Calculated properties

[r²SCAN] Sr8Al12SbO24I in P-43m: net moment = 0.00 μB/atom
[r2SCAN+rVV10] tetragonal bismuth(III) arsenate in I41/amd: shear modulus = 36 GPa, Young's modulus = 98 GPa
[r2SCAN+rVV10] tetragonal AcBiO2Te in I4mm: volume = 22.2 Å³/atom
[r²SCAN] monoclinic PbLa2Bi9O2Se7 in Cm: energy of formation = -0.93 eV/atom
[r²SCAN] monoclinic barium divanadate(11-1) surface in C2/m: surface energy = 0.47 J/m2
[HSE] Na2MoO4 in P-1: calculated least direct gap = 6.02 eV, calculated band gap with spin-orbit coupling = 6.02 eV; vs experimental value: Na2MoO4 (Fd-3m): optical gap = 4.57 eV (absorption edge from [F(R)hv]^2 plot, UV-Vis diffuse reflectance)
[r²SCAN] rhombohedral V4Mn2CoSi in R-3m: shear modulus = 91 GPa, Young's modulus = 217 GPa
[r²SCAN] monoclinic RbTiO3(001) surface in C2/m: surface energy = 0.40 J/m2
[r²SCAN] TiNb3SiS4 in I4/mcm: energy of formation = -1.08 eV/atom
[r²SCAN] orthorhombic GdMgAlO4 in Pnma (remark: the magnetic order is undecided): largest atomic moment = 6.83 μB, lead of parallel spins over the best other order = -0.2 meV per magnetic atom
[r2SCAN+rVV10] NaLiSc2Te4 in P3m1: energy of formation = -1.40 eV/atom
[r2SCAN+U] LiMg2NiO4 in Cmce: bulk modulus = 153 GPa
[HSE] triclinic HgSbTeF7 in P-1: calculated band gap = 0.00 eV
[r²SCAN] TiC53 in F-43m, (110) surface: work function = 4.60 eV
[r²SCAN] orthorhombic UReB4 in Cmmm: volume = 10.3 Å³/atom
[r2SCAN+U] orthorhombic Ni(HCO3)2 in Pbca: bulk modulus = 43 GPa
[r2SCAN+rVV10] hexagonal RbTaW2Se6 in P63/mcm: bulk modulus = 41 GPa
[r2SCAN+rVV10] KTl2In3Se6 in C2/m: shear modulus = 23 GPa, Young's modulus = 60 GPa
[GGA-PBEsol] GdSiS3 in P21/c: energy to lift an f electron into the empty bands, in the Hubbard-I limit = 9.5 eV
[r2SCAN+rVV10] hexagonal In2Bi in P63/mmc: energy of formation = 0.02 eV/atom
[r²SCAN] rhombohedral CuZn7Be7InS16 in R3m: volume = 17.5 Å³/atom
[r2SCAN+rVV10] TcB3O8 in P21: volume = 12.5 Å³/atom
[r²SCAN] monoclinic Zn19Hf20N40(010) surface in Cm: work function = 4.58 eV
[HSE] monoclinic InBrCl2 in C2/c: calculated least direct gap = 4.24 eV, calculated band gap with spin-orbit coupling = 4.17 eV
[r²SCAN] monoclinic Cu4Be in P21/m, spin polarisation off: energy of formation = -0.01 eV/atom
[HSE] tetragonal Zr2O2SeS in P4/nmm: calculated band gap = 1.67 eV
[r²SCAN] Mo4CrGe3 in I4/mcm, (101) surface: surface energy = 1.80 J/m2
[r²SCAN] Ti3W3Be4Si2 in Amm2: bulk modulus = 198 GPa
[an optimally tuned hybrid with spin-orbit coupling] ZnO in Pm-3n: calculated band gap = 3.63 eV; vs experimental value: ZnO (hexagonal, P63mc): band gap = 3.3 eV
[r2SCAN+rVV10] tetragonal KPtGa4Ge2 in P4/mmm: shear modulus = 16 GPa, Young's modulus = 44 GPa
[r2SCAN+rVV10] cubic Mg5Sn3P6Te2(100) surface in I-43m: surface energy = 0.92 J/m2
[r²SCAN] monoclinic CaYAlSiO6 in Pc: net moment = 0.00 μB/atom